Calculated properties

Q: What does r2SCAN+D3(BJ) give for trigonal Se in P3121 (+1.5% biaxial strain in the (0001) plane)?
A: The wavenumber of the lowest-lying optical phonon at the Brillouin zone centre (negative if imaginary) is 102.7 cm⁻¹, the κl,avg (300 K) is 1.749 W/(m K), the κL perpendicular to c at 300 K is 0.636 W/(m K), the phonon thermal conductivity along the c-axis at 300 K is 3.974 W/(m K) and the direction-averaged lattice contribution to the thermal conductivity at 300 K with every element isotopically pure is 1.776 W/(m K).
When unstrained Se (A8, P3121) is measured, the thermal conductivity is 4.52 W/(m K) (along c). When unstrained Se (gray, P3121) is measured, the thermal conductivity is 1.31 W/(m K) (in the basal plane, 300 K). When unstrained Se (hexagonal, P3121) is measured, the thermal conductivity is 0.02 W/(cm K) (300 K).

Q: What does PET-OMat-S (machine-learned potential) give for TiRuFeGe in F4̄3m, cubic?
A: The wavenumber of the lowest-lying optical phonon at the Brillouin zone centre (negative if imaginary) is 215.2 cm⁻¹.

Task: estimate the MACE-MPA-0 (machine-learned potential) result for GaInS₂ in R3m, rhombohedral.
Answer: wavenumber of the lowest-lying optical phonon at the Brillouin zone centre (negative if imaginary) 35.14 cm⁻¹

Q: What does DFT-PBEsol give for FeB-type HfSi in Pnma (+3.38% shear strain between [010] and [100])?
A: The wavenumber of the lowest-lying optical phonon at the Brillouin zone centre (negative if imaginary) is 108.0 cm⁻¹.